Computed values

Ba2V2O7 (P-1, triclinic) by r²SCAN+SOC → energy separation of the spin-split valence bands 0.00 meV, valence-band spin-splitting constant 0.00 eV Å, conduction-band spin splitting Δ_c 0.00 meV, conduction band spin splitting parameter α_c 0.00 eV Å
SrCaSn (Pnma, orthorhombic) by r²SCAN+SOC → energy separation of the spin-split valence bands 0.00 meV, valence-band spin-splitting constant 0.00 eV Å, conduction-band spin splitting Δ_c 0.00 meV, conduction band spin splitting parameter α_c 0.00 eV Å
K2PbO3 (Cmc21, orthorhombic) by r²SCAN+SOC → energy separation of the spin-split valence bands 6 meV, conduction-band spin splitting Δ_c 0.00 meV
Tl6ICl5 (C2/m, monoclinic) by r²SCAN+SOC → energy separation of the spin-split valence bands 0.00 meV, valence-band spin-splitting constant 0.00 eV Å, conduction-band spin splitting Δ_c 0.00 meV, conduction band spin splitting parameter α_c 0.00 eV Å
SrYAuTe2S (Cmcm) by r²SCAN+SOC → energy separation of the spin-split valence bands 0.00 meV, valence-band spin-splitting constant 0.00 eV Å, conduction-band spin splitting Δ_c 0.00 meV, conduction band spin splitting parameter α_c 0.00 eV Å
Tl4ScBr7 (C2/m) by r²SCAN+SOC → energy separation of the spin-split valence bands 0.00 meV, valence-band spin-splitting constant 0.00 eV Å, conduction-band spin splitting Δ_c 0.00 meV, conduction band spin splitting parameter α_c 0.00 eV Å
Cu4P3Se4 (P-1) by r²SCAN+SOC → energy separation of the spin-split valence bands 0.00 meV, valence-band spin-splitting constant 0.00 eV Å, conduction-band spin splitting Δ_c 0.00 meV, conduction band spin splitting parameter α_c 0.00 eV Å
Cs5BiMo4O16 (C2/c, monoclinic) by r²SCAN+SOC → energy separation of the spin-split valence bands 0.00 meV, valence-band spin-splitting constant 0.00 eV Å, conduction-band spin splitting Δ_c 0.00 meV, conduction band spin splitting parameter α_c 0.00 eV Å
C4H8F4O2Te (C2/c) by r²SCAN+SOC → energy separation of the spin-split valence bands 0.00 meV, valence-band spin-splitting constant 0.00 eV Å, conduction-band spin splitting Δ_c 0.00 meV, conduction band spin splitting parameter α_c 0.00 eV Å
PbPaNS2 (P4/nmm) by r²SCAN+SOC → energy separation of the spin-split valence bands 0.00 meV, valence-band spin-splitting constant 0.00 eV Å, conduction-band spin splitting Δ_c 0.00 meV, conduction band spin splitting parameter α_c 0.00 eV Å
ordered KTe0.5Se1.5 (P21/c, monoclinic) by r²SCAN+SOC → energy separation of the spin-split valence bands 0.00 meV, valence-band spin-splitting constant 0.00 eV Å, conduction-band spin splitting Δ_c 0.00 meV, conduction band spin splitting parameter α_c 0.00 eV Å
Ag4MgO6 (R-3m, rhombohedral) by r²SCAN+SOC → energy separation of the spin-split valence bands 0.00 meV, valence-band spin-splitting constant 0.00 eV Å, conduction-band spin splitting Δ_c 0.00 meV, conduction band spin splitting parameter α_c 0.00 eV Å
BaS2O7 (P-1, triclinic) by r²SCAN+SOC → energy separation of the spin-split valence bands 0.00 meV, valence-band spin-splitting constant 0.00 eV Å, conduction-band spin splitting Δ_c 0.00 meV, conduction band spin splitting parameter α_c 0.00 eV Å
Na2YAcS4 (P2/m) by r²SCAN+SOC → energy separation of the spin-split valence bands 0.00 meV, valence-band spin-splitting constant 0.00 eV Å, conduction-band spin splitting Δ_c 0.00 meV, conduction band spin splitting parameter α_c 0.00 eV Å
C16H17NO2S (P21, monoclinic) by r²SCAN+SOC → energy separation of the spin-split valence bands 0.00 meV, conduction-band spin splitting Δ_c 0.00 meV
KBeAcF6 (P21/m, monoclinic) by r²SCAN+SOC → energy separation of the spin-split valence bands 0.00 meV, valence-band spin-splitting constant 0.00 eV Å, conduction-band spin splitting Δ_c 0.00 meV, conduction band spin splitting parameter α_c 0.00 eV Å
Fr2Al2As2O7 (Imm2, orthorhombic) by r²SCAN+SOC → energy separation of the spin-split valence bands 18 meV, valence-band spin-splitting constant 0.13 eV Å, conduction-band spin splitting Δ_c 0.00 meV
NaLiSe (Pnma, orthorhombic) by r²SCAN+SOC → energy separation of the spin-split valence bands 0.00 meV, valence-band spin-splitting constant 0.00 eV Å, conduction-band spin splitting Δ_c 0.00 meV, conduction band spin splitting parameter α_c 0.00 eV Å
CsNaPo (P4/nmm, tetragonal) by r²SCAN+SOC → energy separation of the spin-split valence bands 0.00 meV, valence-band spin-splitting constant 0.00 eV Å, conduction-band spin splitting Δ_c 0.00 meV, conduction band spin splitting parameter α_c 0.00 eV Å
tetragonal TlSe by r²SCAN+SOC → energy separation of the spin-split valence bands 0.00 meV, valence-band spin-splitting constant 0.00 eV Å, conduction-band spin splitting Δ_c 0.00 meV, conduction band spin splitting parameter α_c 0.00 eV Å
NaLiGe2Cl6 (R3, rhombohedral) by r²SCAN+SOC → energy separation of the spin-split valence bands 0.00 meV, valence-band spin-splitting constant 0.06 eV Å, conduction-band spin splitting Δ_c 8 meV, conduction band spin splitting parameter α_c 0.14 eV Å
Rb3TlO2 (Pmmn) by r²SCAN+SOC → energy separation of the spin-split valence bands 0.00 meV, valence-band spin-splitting constant 0.00 eV Å, conduction-band spin splitting Δ_c 0.00 meV, conduction band spin splitting parameter α_c 0.00 eV Å
CaAsO3 (P-1) by r²SCAN+SOC → energy separation of the spin-split valence bands 0.00 meV, valence-band spin-splitting constant 0.00 eV Å, conduction-band spin splitting Δ_c 0.00 meV, conduction band spin splitting parameter α_c 0.00 eV Å
SbAs3Se6 (P21/m, monoclinic) by r²SCAN+SOC → energy separation of the spin-split valence bands 0.00 meV, valence-band spin-splitting constant 0.00 eV Å, conduction-band spin splitting Δ_c 0.00 meV, conduction band spin splitting parameter α_c 0.00 eV Å